Calculated properties

| crystal | symmetry | case | method | remark | result |
|---|---|---|---|---|---|
| dieuropium trioxide (Eu₂O₃) | C2/m | europium-site zirconium (site 3 of 3), 1 in every 12 substituted | DFT (PBEsol) | - | lattice parameter along the a axis 14.06 Å; cell parameter along the b axis 3.552 Å; c lattice constant 8.712 Å; average distance from the dopant site to its 6 nearest neighbors 2.149 Å; relative variation of the volume per atom -0.660 % |
| RbCrF₆ | R3̄ | - | DFT (PBEsol) | - | lattice parameter along the a axis 7.540 Å; c lattice constant 7.489 Å; density 3.397 g/cc; average nearest-neighbor distance ⟨d_NN⟩ 1.919 Å; shortest interatomic distance 1.772 Å |
| CaYCuTe3 | P21/m | - | HSE06 hybrid DFT | - | lattice parameter along the a axis 8.599 Å; cell parameter along the b axis 4.248 Å; c lattice constant 9.950 Å; density 5.386 g/cc; average nearest-neighbor distance ⟨d_NN⟩ 2.892 Å; interaxial angle β in the conventional cell 102.6 deg |
| Ra2YOsO6 | Fm-3m | K substituting for Ra, 1 in 8 | r2SCAN meta-GGA | not the ground state | lattice parameter along the a axis 8.434 Å; average distance from the dopant site to its 12 nearest neighbors 3.014 Å; relative variation of the volume per atom -0.956 % |
| MnTa₂S₆ | C2/m | - | rVV10 | - | lattice parameter along the a axis 15.43 Å; cell parameter along the b axis 3.406 Å; c lattice constant 7.095 Å; density 5.721 g/cc; average nearest-neighbor distance ⟨d_NN⟩ 2.397 Å; interaxial angle β in the conventional cell 108.5 deg |
| Mg₂Cd₂SeTe₃ | R3m | - | r2SCAN meta-GGA | - | lattice parameter along the a axis 4.517 Å; c lattice constant 44.27 Å |
| Rb₂CdCl₂Br₂ | I4/mmm | - | HSE06 hybrid DFT | - | lattice parameter along the a axis 5.293 Å; c lattice constant 17.05 Å; density 3.574 g/cc; average nearest-neighbor distance ⟨d_NN⟩ 2.911 Å; shortest interatomic distance 2.647 Å |
| Rb2CaZn2S4 | C2/m | Al substituting for Zn, 1 in 8 | r2SCAN meta-GGA | - | lattice parameter along the a axis 15.28 Å; cell parameter along the b axis 4.071 Å; c lattice constant 7.787 Å; average distance from the dopant site to its 4 nearest neighbors 2.287 Å; relative variation of the volume per atom 1.149 % |
| V5Se4 | I4/m | Zr substituting for V (12-fold site), 1 in 15 | DFT (PBEsol) | - | lattice parameter along the a axis 9.306 Å; c lattice constant 3.260 Å; average distance from the dopant site to its 12 nearest neighbors 2.730 Å; relative variation of the volume per atom 2.312 % |
| TiSn₄Se₁₀ | P3̄m1 | - | r²SCAN+D3(BJ) | - | lattice parameter along the a axis 3.777 Å; c lattice constant 30.95 Å |
| Hg₄ZnSe₂Te₃ | Cm | - | r2SCAN meta-GGA | - | lattice parameter along the a axis 7.737 Å; cell parameter along the b axis 4.467 Å; c lattice constant 18.52 Å |
| TaMoN | P4/nmm | nitrogen-site chlorine, 1 in every 8 substituted | r2SCAN meta-GGA | - | lattice parameter along the a axis 3.119 Å; c lattice constant 7.896 Å; average distance from the dopant site to its 6 nearest neighbors 2.413 Å; relative variation of the volume per atom 3.803 % |